Calculated properties

Task: estimate the HSE06 on r2SCAN geometries result for a Ga atom (bonded to 3 O; to 4 O without the defect; 2.36 Å from the defect) at an O vacancy holding one H (charge +1; as H on metal; the missing O was bonded to 1 In and 2 Ga; nearest metals Ga at 1.9 Å, In at 2.1 Å, Ga at 2.4 Å, Zn at 2.8 Å and In at 3.6 Å) in amorphous 1:2:1 indium-gallium-zinc oxide (remark: such values missed their lab check; a learned potential made the glass).
Answer: quadrupole coupling C_Q of ⁷¹Ga 66.4 MHz

Task: estimate the r2SCAN with HSE06 band edges result for P on Mg's site in MgZn3Se4 (space group P-43m) (an ordered alloy, in the growth that favours it most, with chemical potentials relative to the elements of 0 eV for P and -2.59 eV for Mg) (remark: an unsure finite-size correction; not checked against measurements).
Answer: formation energy with Fermi level at valence band top (charge +3) -0.24 eV

Q: What does RPBE//rev-vdW-DF2 give for CH3CH(CH3)OH adsorbed on Ir(111) precovered with 2.5 Me-amd per nm² (1.61 nm² cell, Me-amd: N,N'-dimethylacetamidinate) (remark: the same calculation in rev-vdW-DF2 missed its lab check on clean surfaces)?
A: The adsorption energy (negative if bound) is 0.34 eV.

Task: estimate the LAK on r2SCAN geometries result for an O atom (bonded to 1 In and 3 Zn; 2.99 Å from the defect) at an O vacancy with one H 2.9 Å away (charge -1; as H on metal; the missing O was bonded to 2 Ga and 1 Zn; the metals nearest to the vacant site are In at 2.1 Å, In at 2.1 Å, Zn at 2.2 Å, Zn at 3.3 Å and Ga at 3.4 Å) in amorphous 2:1:2 indium-gallium-zinc oxide (remark: such values missed their lab check; a learned potential made the glass; it may ionize in a larger cell; metals trap two of the electrons, and in HSE06 such forms are almost never as stable as charge +1; includes a lasting rearrangement of the glass).
Answer: quadrupole coupling C_Q of ¹⁷O -1.33 MHz